Simulation summary

α-ZrSi (Pnma), (110) surface, 5.0 Å film by HSE06 → density of states within about 0.2 eV of the Fermi energy 0.286 states/eV per atom
W₂S₃Te, 2D sheet by HSE06 (remark: doubtful) → electron affinity χ 4.1 eV
Rh₃MnLa₂Sb₄ (C222), Rh-site Co (5-fold site), 1 out of 9 by PBEsol → density of states within about 0.4 eV of the Fermi energy 0.589 states/eV per atom, spin polarisation in the vicinity of the Fermi level -3.95 %, net spin magnetic moment per cell 10.38 Bohr magnetons, largest atomic spin magnetic moment 3.429 Bohr magnetons
Zn₄Sc₂YMg (R3̄m) by HSE06 → ΔH_f -0.3 eV/atom
Zr₃ScO (Pm3̄m), Sc-site Bi, 1 out of 8 by r2SCAN+SOC (remark: doubtful) → substitution energy E_sub 0.2 eV
Bi₃TiBa (P6₃/mmc), Ba-site Rb, 1 out of 6 by BLYP (remark: doubtful: it includes the strain energy of another functional's geometry) → substitution energy E_sub 1.3 eV
MnBiSe₃ (P2₁/m), (010) facet, 5.5 Å thick film by HISS → largest atomic spin magnetic moment 3.998 Bohr magnetons
Cs4Ga2H8ClF (I4/mmm) by HSE06 → Cs₂GaH₄F–Cs₂GaH₄Cl mixing energy (P4/mmm endmembers as reference) -8.066 meV atom⁻¹